Calculated properties

Task: estimate the r²SCAN result for NbMoO4(111) in No. 60.
Answer: ionization energy 4.57 eV

Q: What does HSEsol give for Mg12Cd5SnSe6S12 in No. 8?
A: The ΔH_f is -1.23 eV atom⁻¹.

Q: What does HSE give for Zn8In7AlS16Cl8 in P2?
A: The mean atomic volume is 25.0 Å3/atom.

Q: What does r2SCAN+rVV10 give for Rb2PdTe2 in No. 71?
A: The ΔH_f is -0.94 eV atom⁻¹.

Task: estimate the r2SCAN+rVV10 result for K2Ge2SiO7(001) in No. 4.
Answer: specific surface energy 0.60 J m-2

Q: What does r2SCAN+rVV10 give for BSe in No. 160?
A: The density ρ is 4.58 g cm⁻³, the ΔE vs. competing phases is 30 meV/atom and the cohesive energy per atom is 4.71 eV atom⁻¹.

Q: What does r²SCAN give for AgPtO3 in R-3?
A: The ΔH_f is -0.40 eV atom⁻¹.

Task: estimate the r2SCAN+rVV10 result for ordered Cd0.2Zn0.8Te in No. 156.
Answer: ΔH_f -0.51 eV atom⁻¹